At the optB86b-vdW level, AsCa2Mn2P3Rh2 in C2, No. 5 (remark: doubtful: it includes the strain energy of another functional's geometry) shows a formation energy of -0.84 eV/atom.
At the r2SCAN meta-GGA level, Ba4GeO8Si in Pmn2_1, No. 31 shows a formation energy of -2.99 eV/atom.
According to rVV10, ScAs3Se4Te2 in Cm has a formation energy of -0.41 eV/atom.
At the SevenNet-l3i5+D3(BJ) (machine-learned potential) level, BeZnSeTe in R3m shows a formation energy of -0.46 eV/atom.
At the OFR2 level, La3P2Te in Immm, No. 71 shows a formation energy of -1.77 eV/atom.
At the r2SCAN+D3(BJ) level, CuInTe2 in I-42d shows a formation energy of -0.33 eV/atom. Experimentally, CuInTe2 (I-42d) has a formation enthalpy of -107.1 kJ/mol.
According to rVV10, AlCl2InO2 in Pmm2, No. 25 has a formation energy of -1.95 eV/atom.
At the SOGGA level, HfMgNiPd in Cmm2, No. 35 shows a formation energy of -0.49 eV/atom.
According to SevenNet-l3i5 (machine-learned potential), GaLa2Sn in Amm2, No. 38 has a formation energy of -0.73 eV/atom.
According to SevenNet-0 (machine-learned potential), Co6HfSc4Zr in I4/mmm, No. 139 has a formation energy of -0.40 eV/atom.
According to HSE06 hybrid DFT, BaS4W in I4_1/a, No. 88 has a formation energy of -1.11 eV/atom.
At the DFT-LDA level, PdPtW in Cmcm, No. 63 shows a formation energy of -0.28 eV/atom.
According to GAM, CaCu2Zn3 in P6/mmm has a formation energy of -0.01 eV/atom.
At the DFT (PBEsol) level, AsBeGeP in I2_12_12_1, No. 24 shows a formation energy of -0.21 eV/atom.
At the SCAN+rVV10 level, CuSb2 in Pnnm, No. 58 shows a formation energy of 0.05 eV/atom.
At the WC level, In5N2PAs2 in Imm2 (remark: doubtful: it includes the strain energy of another functional's geometry) shows a formation energy of -0.06 eV/atom.
At the DFT-LDA level, wurtzite boron arsenide shows a formation energy of -0.02 eV/atom.
According to r2SCAN+rVV10+SOC, Cl2HgI2Pb2 in Cm, No. 8 has a formation energy of -0.87 eV/atom.
At the PET-OMat-S (machine-learned potential) level, CoNi2Zn3Zr3 in P-62m, No. 189 shows a formation energy of -0.40 eV/atom.
According to DFT-LDA, CaNb2Ru3 in P4/mmm, No. 123 (remark: doubtful: it includes the strain energy of another functional's geometry) has a formation energy of -0.16 eV/atom.
According to DFT (PBEsol), CN3Ti3V in Pmm2, No. 25 has a formation energy of -1.54 eV/atom.
According to DFT-LDA, As2CdK4 in R-3m, No. 166 has a formation energy of -0.43 eV/atom.
At the DFT-LDA level, Cu3Au-type HfPt3 shows a formation energy of -1.16 eV/atom. As measured, HfPt3 (P63/mmc) has a formation enthalpy of -513 kJ/mol (298 K).
At the RPA@r2SCAN level, H6IrNaZn in F-43m, No. 216 shows a formation energy of -0.13 eV/atom.